DFT results

α-cristobalite SiO2(101) with 4.9 single silanols per nm², etch step (*O)3TiF + HF(g) + H2O(g) → (*O)2TiF2···*OH + H2O(g) (HF adding across the Ti-O back bond, with H2O as the proton's relay; Ti in place of the reacting Si atom), 1.63 nm² cell | HSE06-D3(BJ)//r2SCAN+rVV10 with a CCSD(T) cluster correction (remark: not checked against measurements; a lower adsorbed state, with the proton already passed, may exist) | co-adsorption energy of both molecules before reaction (negative if bound): -1.38 eV